{"formula": "gaseous ZnO", "case": "name: zinc monoxide", "xc": "ωB97M-V//ωB97X-D3(BJ)", "remark": "spin-contaminated; the neutral has a lower form", "electron affinity (adiabatic) [eV]": 2.24}
{"formula": "gaseous TiF2Cl", "case": "name: chlorodifluorotitanium", "xc": "ωB97M-V//ωB97X-D3(BJ)", "remark": "not checked against measurements; a ground state's spin is unsure", "electron affinity (adiabatic) [eV]": 1.45, "VDE of the anion [eV]": 1.91}
{"formula": "gaseous InMe(PH3)", "case": "name: methyl(phosphine)indium", "xc": "ωB97M-V//ωB97X-D3(BJ)", "remark": "not checked against measurements; more diffuse functions might bind the anion more", "electron affinity (adiabatic) [eV]": 0.02, "VDE of the anion [eV]": 0.09}
{"formula": "gaseous Si(iPr)F3", "case": "name: trifluoro(isopropyl)silane", "xc": "PBE0-D3(BJ)//ωB97X-D3(BJ)", "remark": "this method's mean absolute error is over its lab check's limit; the ion is at best metastable; a dipole-bound anion wouldn't show in this basis", "electron affinity (adiabatic) [eV]": -0.77}
{"formula": "gaseous SiCpH3", "case": "name: (cyclopentadienyl)silane", "xc": "PBE0-D3(BJ)//ωB97X-D3(BJ)", "remark": "not checked against measurements; the ion is at best metastable", "electron affinity (adiabatic) [eV]": -0.44, "VDE of the anion [eV]": 1.54}
{"formula": "gaseous PF3", "case": "name: phosphorus trifluoride", "xc": "CCSD(T)//ωB97X-D3(BJ)", "remark": "not checked against measurements; the ion is at best metastable", "electron affinity (adiabatic) [eV]": -0.44, "VDE of the anion [eV]": 2.38}
{"formula": "gaseous GeH2(OMe)2", "case": "name: dimethoxygermane", "xc": "PBE0-D3(BJ)//ωB97X-D3(BJ)", "remark": "not checked against measurements; the ion is at best metastable", "electron affinity (adiabatic) [eV]": -0.32, "VDE of the anion [eV]": 1.71}
{"formula": "gaseous Hf(NHMe)3", "case": "name: tris(methylamido)hafnium", "xc": "ωB97M-V//ωB97X-D3(BJ)", "remark": "not checked against measurements", "electron affinity (adiabatic) [eV]": 0.19}